Computed values

Task: estimate the r²SCAN+rVV10 result for TaNbS$_{4}$ (space group Pmma, orthorhombic).
Answer: shear modulus G 33 GPa and E-modulus 82 GPa

Q: What does r²SCAN+rVV10 give for AgBi2TaS6 (space group Pmc21)?
A: The magnetic moment is 0.00 μB per atom.

Task: estimate the r²SCAN result for ZnNbF$_{6}$ (space group P2$_{1}$/c, monoclinic) (remark: the magnetic order is undecided).
Answer: maximum local moment m$_{max}$ 0.49 Bohr magnetons, saturation magnetisation μ_0M_s 0.10 T and energetic preference for ferromagnetism over the lowest-lying alternative ordering 0.0 meV per magnetic atom

Q: What does r²SCAN+rVV10 give for Sc$_{4}$Ge$_{4}$NO$_{2}$F$_{27}$ (space group P1, triclinic)?
A: The volumetric mass density is 3.89 g/cm³, the energy above the lowest-energy combination of other phases is 96 meV per atom and the energy of cohesion is 4.86 eV atom⁻¹.

Task: estimate the r²SCAN+rVV10 result for Zn$_{2}$TiTe$_{4}$ (space group Pnnm, orthorhombic) (remark: the magnetic order is undecided).
Answer: magnetic moment 0.01 μB per atom

Q: What does r²SCAN give for Tl$_{4}$Ca$_{3}$O$_{9}$ (space group Cm, monoclinic)?
A: The heat of formation is -1.71 eV atom⁻¹.

Task: estimate the r²SCAN+rVV10 result for Mg$_{2}$Sc$_{2}$Te$_{5}$ (space group C2/m, monoclinic).
Answer: cell volume per atom 28.5 A^3/atom

Task: estimate the r²SCAN result for the (101) facet of allabogdanite (Fe$_{2}$P) (space group Pnma, orthorhombic).
Answer: E$_{vac}$ − E$_{F}$ 4.46 eV

Task: estimate the HSE06 result for GaAl$_{2}$V$_{3}$O$_{12}$ (space group P$\bar{1}$, triclinic).
Answer: calculated smallest direct gap 4.90 eV, volumetric mass density 3.61 g/cm³ and energy above the lowest-energy combination of other phases 13 meV per atom

Q: What does r²SCAN give for the (10$\bar{1}$1) facet of NaRaP (space group P$\bar{6}$2m, hexagonal)?
A: The surface formation energy is 0.54 J m-2.

Task: estimate the HSE06 result for LiFeSe$_{2}$ (space group P4$_{2}$/mcm, tetragonal).
Answer: calculated bandgap 1.55 eV

Task: estimate the r²SCAN result for CoInSn$_{2}$ (space group Imma, orthorhombic).
Answer: calculated bandgap 0.00 eV

Q: What does r²SCAN give for LaV$_{2}$Cu$_{2}$ (space group P3m1, trigonal)?
A: The cell volume per atom is 18.1 A^3/atom.

Q: What does r²SCAN give for Ti2RuSi (space group R-3m)?
A: The magnetic moment is 0.00 μB per atom.

Q: What does r²SCAN give for Sc$_{3}$FeC$_{4}$ (space group Immm, orthorhombic)?
A: The volumetric mass density is 4.41 g/cm³, the energy above the lowest-energy combination of other phases is -16 meV per atom, the energy of cohesion is 6.40 eV atom⁻¹ and the DOS at the Fermi level is 0.37 per eV per atom.

Task: estimate the r²SCAN+rVV10 result for the (001) facet of Ca$_{5}$P$_{3}$ (space group Pnma, orthorhombic).
Answer: surface formation energy 0.84 J m-2

Task: estimate the r²SCAN result for BaAgZnO$_{3}$ (space group P1, triclinic).
Answer: volumetric mass density 5.56 g/cm³, energy above the lowest-energy combination of other phases 110 meV per atom and energy of cohesion 4.00 eV atom⁻¹

Q: What does r²SCAN+U give for TlRuO$_{4}$ (space group P$\bar{1}$, triclinic)?
A: The heat of formation is -0.88 eV atom⁻¹.

Q: What does r²SCAN+rVV10 give for Ni$_{2}$Au$_{2}$Se$_{5}$ (space group Pca2$_{1}$, orthorhombic)?
A: The cell volume per atom is 18.6 A^3/atom.

Task: estimate the r²SCAN result for InTaO$_{2}$ (space group R$\bar{3}$, rhombohedral).
Answer: heat of formation -1.79 eV atom⁻¹

Task: estimate the r²SCAN+rVV10 result for La$_{2}$Th$_{3}$ (space group Immm, orthorhombic).
Answer: shear modulus G 25.2 GPa and E-modulus 62 GPa

Q: What does r²SCAN give for the (100) facet of BeH(BH$_{4}$) (space group I$\bar{4}$, tetragonal)?
A: The surface formation energy is 0.07 J m-2.

Q: What does r²SCAN give for Ti5CoC5 (space group P4/nmm)?
A: The calculated bandgap is 0.00 eV.

Q: What does r²SCAN give for CoPd$_{4}$B (space group C2/m, monoclinic)?
A: The heat of formation is -0.10 eV atom⁻¹.

Task: estimate the r²SCAN result for Fe$_{3}$RhGe$_{4}$ (space group R3, rhombohedral).
Answer: shear modulus G 67 GPa and E-modulus 171 GPa

Q: What does r²SCAN give for Mn$_{3}$TiTe$_{4}$ (space group P$\bar{4}$3m, cubic)?
A: The bulk modulus is 40 GPa.

Task: estimate the r²SCAN result for Mg$_{9}$CoPd$_{2}$Au$_{6}$ (space group P$\bar{3}$1m, trigonal).
Answer: volumetric mass density 9.18 g/cm³, energy above the lowest-energy combination of other phases 39 meV per atom, energy of cohesion 3.27 eV atom⁻¹ and DOS at the Fermi level 0.27 per eV per atom

Task: estimate the PBEsol result for antiperovskite Co$_{3}$SnC (space group Pm$\bar{3}$m, cubic).
Answer: heat of formation -0.06 eV atom⁻¹

Q: What does r²SCAN+rVV10 give for Ag$_{2}$CuPO$_{4}$ (space group P2$_{1}$/c, monoclinic)?
A: The heat of formation is -1.31 eV atom⁻¹.

Q: What does r²SCAN+U give for LiFeSi$_{2}$O$_{6}$ (space group I$\bar{4}$2d, tetragonal) (remark: the magnetic order is undecided)?
A: The maximum local moment m$_{max}$ is 3.82 Bohr magnetons, the saturation magnetisation μ_0M_s is 0.00 T and the energetic preference for ferromagnetism over the lowest-lying alternative ordering is 0.0 meV per magnetic atom.

Q: What does HSE06 give for NaNiPO4 (space group Fdd2)?
A: The heat of formation is -2.10 eV atom⁻¹.

Task: estimate the r²SCAN+rVV10 result for Bi2IrSe5 (space group C2/m).
Answer: volumetric mass density 8.17 g/cm³, energy above the lowest-energy combination of other phases 88 meV per atom and energy of cohesion 3.62 eV atom⁻¹